Crystal & Space group & Case & Method & DOS within ~0.4 eV of E_F [states/eV per atom] \\
\hline
ordered Sn0.4Ge0.6 & C2/m, No. 12 & Li_i^0 center, periodic cell with 30 atoms & DFT-PBEsol & 0.222 \\
Al4FeLa & Pmma, No. 51 & - & AM05 & 0.594 \\